Q: What does ωB97M-V/SMD//B3LYP-D4 with no outer waters give for the [Ru(C3H2O4)(H2O)4]⁺ cation in water (octahedral, doublet, ligand bound by 2 carboxyl O; ligand, in any protonation state: malonate)?
A: The lowest ruthenium–carboxyl oxygen Wiberg bond order is 0.45, the largest Wiberg bond index between Ru and a carboxyl O of the ligand is 0.55, the minimum Ru–water Wiberg bond order is 0.29 and the Ru–H₂O Wiberg bond order (highest value) is 0.38.